crystal; symmetry; functional; formation energy per atom [eV per atom]
inverse spinel Mn2FeO4; Imma; r2SCAN meta-GGA; -1.9